Computed values

At the rev-vdW-DF2 level, the dissociation of adsorbed Ta(CH$_3$OH)(CH$_3$O)$_2$(NH$_2$) to adsorbed Ta(CH$_3$O)$_2$(NH$_2$) and CH$_3$OH on N-terminated ε-TaN(10$\bar{1}$1) shows a d(Ta–O) at the transition state for the bond being cleaved of 3.21 Å, an abs(ν$_{imag}$) at the TS, rigid slab of 54 1/cm, a total net Bader charge of the adsorbed species in the TS geometry of 0.02 e and a zero-point energy correction to the forward activation energy of -0.06 eV.